PBEsol on HSE06 geometries gives a Mn_Si center in silicon (S = 1 center with charge +1, pseudo-Td symmetry) (remark: may be spin-contaminated) a N↑ − N↓ summed over all Mn atoms of 3.23 electrons and a N↑ − N↓ summed over all Si atoms of -1.23 electrons.